Simulation summary

formula	symmetry	system	theory	remark	surface energy per unit area [J/m²]
hexagonal Zr3O(10-10) slab	P6/mmm, no. 191	-	PBEsol	-	1.58
hexagonal HgNaAs(10-10) slab	P-62m, no. 189	-	r2SCAN+rVV10	-	0.53
monoclinic In2Tl2Se3(10-1) slab	P2_1/c, no. 14	-	r2SCAN+rVV10	-	0.47
trigonal Pd2Mn(0001) slab	P-3m1, no. 164	-	r2SCAN	-	1.14
VCo3Pd2	C2/m	(010) surface	r2SCAN	-	1.81
tetragonal BeMn2As2(112) slab	P4_2/nmc, no. 137	-	r2SCAN	may be polar	1.01
orthorhombic Cu25Ni2Hf5Li12(001) slab	Amm2, no. 38	ISPIN = 1	r2SCAN	-	0.39
hexagonal Nb3NiS6(0001) slab	P6_322, no. 182	-	r2SCAN	-	0.55
tetragonal GaMn3(112) slab	I4/mmm, no. 139	-	r2SCAN	-	1.39
Mg3Hf5B8	P-3m1	(0001) surface	r2SCAN	-	0.84
rhombohedral Al4Co2Mn(01-15) slab	R-3m, no. 166	-	r2SCAN	-	2.01
triclinic CdBr3Cl2(-122) slab	P-1, no. 2	-	r2SCAN+rVV10	may be polar	0.27
tetragonal ReTaBaNaO6(110) slab	P4_2/mmc, no. 131	-	r2SCAN	may be polar	1.28
orthorhombic Ni2Ca2O5(110) slab	Pbam, no. 55	-	r2SCAN	-	1.27
orthorhombic NiFe(100) slab	Pmma, no. 51	-	r2SCAN	-	2.18
Co6PdPt	Fm-3m	(211) surface	r2SCAN	-	2.27
Rb7Cu6O13	Cmcm	(021) surface	r2SCAN+U	may be polar	0.22
tetragonal Rb3KB4F16(110) slab	P-4m2, no. 115	-	r2SCAN	-	0.21
orthorhombic Ru3Tc(012) slab	Pmmn, no. 59	-	r2SCAN	-	3.19
Heusler Rh2MnGe	Fm-3m	(331) surface	r2SCAN	-	1.70
WMoB	P4/mbm	(112) surface	r2SCAN	-	3.41
monoclinic ZnMn8Ti2Hf(011) slab	Cm, no. 8	-	r2SCAN	-	1.86
cubic aluminum orthophosphate(210) slab	P-43m, no. 215	-	r2SCAN	may be polar	2.56
orthorhombic BiPd2Sr(001) slab	Pmmn, no. 59	-	r2SCAN+rVV10	-	0.71
monoclinic PdCd5Cs4S8(130) slab	C2, no. 5	-	r2SCAN+rVV10	may be polar	0.44
GeSe2S	Pna21	(001) surface	r2SCAN	-	0.30
orthorhombic BeGeO3(023) slab	Cmcm, no. 63	-	r2SCAN	-	0.45
Ca2MnAl3	C2	(101) surface	r2SCAN	-	1.04
trigonal Ru3VGe2(10-12) slab	P-3m1, no. 164	-	r2SCAN	-	1.54
tetragonal GaInZnS4(102) slab	I-4, no. 82	-	r2SCAN+rVV10	-	0.78
monoclinic Sn2Ge(30-1) slab	C2/m, no. 12	-	r2SCAN	-	0.82
hexagonal Zn3CuTi2(11-22) slab	P6_3/mmc, no. 194	-	r2SCAN	-	1.80